crystal  symmetry  functional  vt (polycrystal) [km/s]  θD from the mean sound velocity [K]
Cr3FeCo8  Cm  MACE-MPA-0 (machine-learned potential)  3.493  525.4
Ti6Mo2AlCo3  Cmmm  EAM (force field)  2.488  333.4
CaTi2InGa3  Fmm2  DFT-r2SCAN  2.922  363.2
V6Pd3NiAg2  C2/m  DFT-r2SCAN  2.812  390.3
Na2CdBr2Cl2  Cmmm  DFT-PBEsol  1.686  187.8
Cu4ScInAl2Se8  Amm2  PET-MAD-S 1.6 (machine-learned potential)  2.006  236.7
Sc5CoNi4  P4/mmm  DFT-PBEsol  3.116  419.4
La2Cu2Al3Ga3  C2  DFT-r2SCAN  3.114  383.4
Co2Sb2TeS  P21  MACE-MPA-0 (machine-learned potential)  2.643  327.5
Cd5HgS3Se3  Cm  PET-OMAD-S (machine-learned potential)  1.617  182.2
Ta3Nb3In2  I4mm  DFT-r2SCAN  2.467  308.9
Zr3CN  Imm2  DFT-PBEsol  4.209  564.8